DFT results

Compound	Space group	Method	Shear modulus of elasticity [GPa]	Elastic modulus (E) [GPa]	Poisson's ratio	ρ_calc [g/cm³]	Hydrostatic bulk modulus [GPa]	A^U	measured
rock-salt SrSe	Fm-3m	r²SCAN+rVV10	30.9	76.0	0.23	4.55	46.7	0.68	density 4.54 g/cm³, bulk modulus 45 GPa